{"formula": "ordered Ga0.75Al0.25As0.25Sb0.75", "sg": "P3m1", "xc": "LDA", "volume [Å³ per atom]": 26.5}
{"formula": "Fe2MgY3", "sg": "P4/mmm", "xc": "HSE06", "remark": "doubtful: it relaxed to a cell whose proportions differ from the given one's by over 8%", "polycrystalline shear wave velocity [km s⁻¹]": 2.677, "elastic Debye temperature θD [K]": 304.0}
{"formula": "MnV2", "sg": "I4/mmm", "case": "-1.5% biaxial strain in the (110) plane, other dimensions held", "xc": "r2SCAN", "calculated E_gap [eV]": 0.00}
{"formula": "Cl4HgPbTl2", "sg": "C2/m", "xc": "PET-OMAD-S (machine-learned potential)", "volume [Å³ per atom]": 29.5}